Calculated properties

compound  case  functional  remark  result
Sn_Mo in MoSi2(110) (tetragonal, Mo/Si termination, site depth 0.1 Å)  Sn does not stay on-site when relaxed  RPBE on rescaled rev-vdW-DF2 geometries  the same calculation in rev-vdW-DF2 missed its lab check on pure metals  substitutional defect formation energy with chemical potentials from solid α-Sn and solid Mo 1.45 eV; segregation energy relative to the equivalent site 4.6 Å below the surface (negative if this site is favored) -4.17 eV
extra Ir atom in OSG (SiCOH) with a methyl group on every Si  charge state 0, averaged over cells  r²SCAN  the glass is a bond-switching model  Ir Bader charge, initial configuration of migration -0.26 e; total magnetization at the starting point of the migration path 1 μ_B; shortest interatomic distance to Ir in the initial state of migration 1.68 Å; network deformation energy of the glass in the initial configuration of the diffusion hop 7.13 eV
monoclinic HfO2  F substitutional on O paired with an In substitutional on Hf, O sublattice position coordinated by 3 Hf atoms, mean separation 2.08 Å, total spin magnetization 1 μB (charge state -1), 0 μB (charge state -2)  DD-r²SCAN  one charge is never the lowest (negative U); it has rearranged away from the named sites; one vibration describes it poorly; such values missed their lab check  Huang–Rhys factor S for relaxation in charge state -1 from the geometry of charge state -2 93; effective mode energy in charge state -1, one-dimensional -1/-2 configuration coordinate 23 meV; effective mode energy in charge state -2, one-dimensional -1/-2 configuration coordinate 25 meV
OH-covered β-Ga2O3(010) (terminal hydroxyl density 5.8 nm⁻², bridging hydroxyl density 5.8 nm⁻²)  C atom (in C2H6GaO; bonded to 3 H and C) of the adsorbed product of the step O-GaEt2* + H2O → O-GaEt(OH)* + C2H6 (earlier: GaEt3 binds at O-H and loses Et as C2H6), 0.73 nm⁻² coverage  PBEsol ΔSCF on r²SCAN+rVV10 geometries  its lab check passed, but had no case like this; the product may have lower forms  C 1s binding energy (referenced to the vacuum level of the adsorbate-free surface, calibrated to one measured line) 289.97 eV
vitreous Hf2Si2O5N2  reaction Si-O + NH3 → Si-NH2 + H-O of one molecule with one Si-O bond, at one 1.61 Å bond picked for a low product, with the attacked Si bonded to 3 O and 1 N, and the leaving O to 1 Si and 1 Hf at an angle of 97° to the bond  transition-state theory on r²SCAN+rVV10  not checked against measurements; a learned potential made the glass; other bonds change too; the search is unsure in glasses with a metal; the highest of 2 saddles; no tunnelling or back reaction  log10 of the number of reactions per bond per second at 400 °C when equilibrated with the gas at 1 bar -3.6; log10 of the number of reactions per bond per second at 900 °C when equilibrated with the gas at 1 bar 0.1
amorphous In-Ga-O with In:Ga = 3:1  In atom (bonded to 6 O and 1 H; to 6 O without the defect; 2.43 Å from the defect) at interstitial H (charge -1; as H on metal; nearest metals In at 2.0 Å, In at 2.1 Å, In at 2.1 Å, In at 2.4 Å and In at 4.0 Å)  r²SCAN  not checked against measurements; a learned potential made the glass; usually not the lowest form at this charge; without the cell's charged background, about 0.2 eV higher per unit of positive charge; with the core hole its sign may differ  initial-state In 1s core-level shift (CLS) from the mean In binding energy in the defect-free film -0.11 eV; In 1s binding energy shift in the initial-state approximation, relative to the same atom without the defect -0.02 eV
Pt diffusion along the Rh(111)/Ti-terminated TiN(111) coincidence interface  periodic interface cell with 16:13 surface cells, 13.9° between the lattices, TiN strain -0.4% × -0.4%  RPBE  the same calculation in r2SCAN missed its lab check; an idealized interface  energy of substitutional Pt relative to the lowest-energy Pt configuration there 0.00 eV
interstitial O near the interface of amorphous Al2O3 on amorphous InGaZnO4  1.5 Å into the amorphous InGaZnO4 from interface 2, bonded to 1 Al + 1 O at charge 0, bonded to 1 Al + 2 In at charge -2  TASK  one site in one model; a metastable level in HSE06; the glass itself may hold the carrier; not converged with the cell's size; the same calculation in HSE06 missed its lab check  (0/-1) charge transition level above the VBM of amorphous InGaZnO4 0.64 eV